RPBE//r2SCAN+rVV10 predicts that the reaction Hf* + F* + CH4(g) → Hf(CH3)* + HF(g) at a top Hf atom (originally bonded to already come out onto the surface, 6.3 Å from its site, and has 6 F) on fluorine-terminated m-HfO2(-111) with a F surface density of 18.3 nm⁻² (1.31 nm² cell of a rebuilt version of the surface) (remark: not checked against measurements; the surface has many rebuilt forms, and lower ones may exist; the surface is metastable, as it has a lower form) has a reaction energy of the ligand's uptake of 2.32 eV.